Calculated properties

Compound & Space group & Method & Plasma energy [eV] & Fermi velocity v$_{F}$ (rms) [×10⁵ m/s] & Bulk resistivity × electron mean free path [×10⁻¹⁶ Ω m²] & Smallest principal plasma frequency [eV] & Maximum Drude plasma frequency [eV] & Best-axis ρλ [×10⁻¹⁶ Ω m²] \\
\hline
Sc5Ru & C2/m & r2SCAN & 1.91 & 1.99 & 29.3 & 1.61 & 2.16 & 24.3 \\
Al$_{3}$Sc$_{9}$O$_{2}$ & P$\bar{3}$m1 & r2SCAN & 2.33 & 2.50 & 24.2 & 2.08 & 2.45 & 21.5 \\
Al$_{4}$Ga$_{7}$Zn & P$\bar{1}$ & r2SCAN & 10.23 & 13.7 & 6.87 & 9.75 & 10.64 & 6.40 \\
Bi$_{2}$AuPt$_{7}$Sb$_{2}$ & I4/mmm & r2SCAN & 4.44 & 5.36 & 15.2 & 2.55 & 5.13 & 11.5 \\
VW2B4 & Immm & r2SCAN & 4.73 & 5.07 & 12.1 & 4.14 & 5.15 & 10.6 \\
BiPd$_{9}$Mg$_{2}$ & P4/mmm & r2SCAN & 3.89 & 3.32 & 13.6 & 3.82 & 3.92 & 12.7 \\
LaPdGe & P-6m2 & r2SCAN & 3.83 & 4.26 & 16.7 & 3.67 & 4.12 & 12.3 \\
La3Ni2Pd2Ge4 & Immm & r2SCAN & 3.26 & 3.59 & 18.1 & 2.41 & 3.78 & 12.8 \\